BaSrLuH7 (C2/c) was studied in r2SCAN meta-GGA, where its volume equals 14.3 Å³/atom.

Pd5SnTe2 (I4/mmm) was studied in r2SCAN meta-GGA, where its calculated band gap equals 0.00 eV.

Within HSE06 hybrid DFT, Li3Ga2N3 (R-3m) is found to have a calculated band gap of 2.76 eV.

Within DD-r2SCANH with spin-orbit coupling, Zn2Pt2W3MoS16 (Cmm2) is found to have a calculated band gap of 2.16 eV.

Within r2SCAN meta-GGA, v_N⁰ in Hf3ZrN2 (C2/m) is found to have a change of the net moment by a vacancy of 0.00 μB.

Within r2SCAN meta-GGA, AcIr2Si2 (P21/c) is found to have a shear modulus of 47 GPa and a Young's modulus of 127 GPa.

Ti2SiO5 (I4_1/amd) was studied in r2SCAN+U, where its bulk modulus equals 191 GPa.

The (10-14) surface of Ti13Ir8Sn3O3 (R-3m) was studied in r2SCAN meta-GGA, where its surface energy equals 1.82 J/m2.

Nd8Ni4O17 (I4_1/amd) was studied in r2SCAN+U, where its formation energy equals -2.88 eV/atom.

Within HSEsol, Ag15Cd8Ge8BSe32 (P1) is found to have a volume of 25.1 Å³/atom.

Within r2SCAN meta-GGA, Ba6Cu4Sc3InO10S4 (Amm2) is found to have a volume of 16.8 Å³/atom.

Cs3Na2Ti8O18 (Pm) was studied in r2SCAN meta-GGA, where its bulk modulus equals 65 GPa.

KNaPt4Al8 (P3m1) was studied in r2SCAN meta-GGA, where its net magnetic moment equals 0.00 μB/atom.

Within the study of a defect (r2SCAN, against HSE06's band edges), H_i in InBr (Cmcm) is found to have a defect's formation energy in mid-gap, under the growth that favours it of 1.68 eV.

Zn3BeS4 (P-43m) was studied in r2SCAN+rVV10, where its bulk modulus equals 85 GPa.

ScHf2Ge4VSe12 (C2) was studied in r2SCAN+rVV10, where its calculated band gap equals 0.00 eV.

MoPt3 (C2/m) was studied in DFT (PBEsol), where its net magnetic moment equals 0.00 μB/atom.

Within r2SCAN+rVV10, Mg7Al2W4Mo4N18H2 (P-3m1) is found to have a density of 7.51 g/cm³, an energy above competing phases of 26 meV/atom and a cohesive energy of 5.65 eV/atom.

Within r2SCAN meta-GGA, a (10-1) slab of NaAgAl2(CO3)2(OH)4 (C2/m) is found to have a surface energy of 0.41 J/m2.

PtAuGaSi (Pmn2_1) was studied in r2SCAN meta-GGA, where its density equals 12.38 g/cm³, its energy above competing phases equals 57 meV/atom, its cohesive energy equals 4.55 eV/atom and its states at Fermi level equals 0.25 per eV per atom.

Within r2SCAN meta-GGA, Pt4SiAs5Se2 (P21) is found to have a density of 10.13 g/cm³, an energy above competing phases of 41 meV/atom, a cohesive energy of 4.46 eV/atom and a states at Fermi level of 0.25 per eV per atom.

Within r2SCAN+U, K3WO5 (Pnma) is found to have a density of 3.56 g/cm³ and an energy above competing phases of 80 meV/atom.

Within r2SCAN meta-GGA, Ti5Al11 (C2/m) is found to have a density of 3.54 g/cm³, an energy above competing phases of 46 meV/atom, a cohesive energy of 4.35 eV/atom and a states at Fermi level of 0.50 per eV per atom.

Within HSE06 hybrid DFT, Ca2Zr3O8 (P-1) is found to have a calculated band gap of 5.18 eV.